crystal; symmetry; method; result
F5GaMg; Immm, no. 71; r2SCAN; "K/G 2.93; longitudinal sound velocity 6.38 km/s; transverse sound velocity 3.09 km/s; average sound velocity 3.47 km/s; T_Debye 449 K; minimum phonon thermal conductivity 1.3 W m-1 K-1"
HfPd3Sc; C2/m, no. 12; r2SCAN; "reflectance dip wavelength 510 nm; reflectance at the dip minimum 37 %"